Calculated properties

* high-pressure clinoenstatite (MgSiO3), C_Si, 1 in 8: r2SCAN+rVV10 (remark: doubtful: it includes the strain energy of another functional's geometry) substitutional energy 6.40 eV
* Hf3Co2Zn3 [P31m], Ni substituting for Co, 1 in 6: DFT (LDA) (remark: doubtful: it includes the strain energy of another functional's geometry) substitutional energy -0.05 eV
* Mg2SiO4 [P-3m1], Ru_Mg (site 1 of 2), 1 in 8: DFT (LDA) (remark: doubtful: it includes the strain energy of another functional's geometry) substitutional energy 6.77 eV
* Ag2CdSiS4 [Pmn21], As_Cd, 1 in 4: r2SCAN+D3(BJ) (remark: doubtful: it includes the strain energy of another functional's geometry) substitutional energy 2.82 eV
* BaSrGe3 [C2/c], Al_Ge (site 2 of 3), 1 in 18: rev-vdW-DF2 (remark: doubtful: it includes the strain energy of another functional's geometry) substitutional energy 0.12 eV
* TiNb5Al2C4 [P3m1], Zr_Nb (site 2 of 5), 1 in 20: DFT-HSE06 (remark: doubtful: the cell isn't fully relaxed) substitutional energy -0.12 eV
* Y2Zn2In [P4/mbm], Sc_Y, 1 in 12: DFT-PBEsol substitutional energy 0.22 eV
* L12 VPd3, Y_Pd, 1 in 24: DFT-r2SCAN (remark: doubtful) substitutional energy -0.29 eV
* L21 ScCu2Ga, W_Sc, 1 in 8: r2SCAN+D3(BJ) substitutional energy 2.77 eV
* Na6WP4 [P63mc], S_P (7-fold site), 1 in 16: r2SCAN+D3(BJ)-ATM (remark: doubtful: it includes the strain energy of another functional's geometry) substitutional energy -0.90 eV
* Sc4PtCu2Ga [R-3m], Zr_Sc (14-fold site), 1 in 16: DFT-r2SCAN substitutional energy 0.51 eV
* anti-CdI2-type Ta2C, Sc_Ta, 1 in 18: SevenNet-l3i5 (machine-learned potential) substitutional energy 0.32 eV
* YRuSi [P4/nmm], Ti_Ru, 1 in 8: rMS-RPBEl (remark: doubtful: it includes the strain energy of another functional's geometry) substitutional energy 1.28 eV
* Sc5Pd4Si6 [C2/m], Mg_Sc (12-fold site), 1 in 10: DFT-PBEsol substitutional energy 1.77 eV
* Pb4S3Te [Pm], Bi substituting for Pb (site 1 of 4), 1 in 16: DFT-HSE06 (remark: doubtful: it includes the strain energy of another functional's geometry) substitutional energy 1.20 eV
* Mg3HgSe4 [P-43m], Ga substituting for Hg, 1 in 4: DFT (LDA) (remark: doubtful: it includes the strain energy of another functional's geometry) substitutional energy 0.17 eV
* NbS [P3m1], Ba_Nb, 1 in 18: DFT-PBEsol substitutional energy 2.57 eV
* LiCuIn2Se4 [I-42m], Sn_In, 1 in 8: DFT-HSE06 (remark: doubtful: it includes the strain energy of another functional's geometry) substitutional energy 1.52 eV
* TiS2 [I41/amd], Pd_Ti, 1 in 8: vdW-DF2 substitutional energy 3.95 eV
* CaMo6S8 [R-3], B substituting for S (next to 1 Ca and 3 Mo), 1 in 16: DFT-HSE06 (remark: doubtful: it includes the strain energy of another functional's geometry) substitutional energy 3.78 eV
* CrFe4Ir [F-43m], Co_Ir, 1 in 4: DFT-r2SCAN substitutional energy 0.81 eV
* Cs4HClBr2 [P2/m], I_Br (site 2 of 2), 1 in 8: PBEsol+D3(BJ) (remark: doubtful: it includes the strain energy of another functional's geometry) substitutional energy 0.37 eV
* Ti5Al2N3 [R-3m], Zr substituting for Ti (site 2 of 3), 1 in 20: DFT-r2SCAN substitutional energy 0.56 eV
* MgB4 [Pnma], Au_B (6-fold site), 1 in 32: DFT-HSE06 substitutional energy 4.36 eV